BaIn2Se4 [I422]
functional: DFT-r2SCAN
volume: 31.9 Å³/atom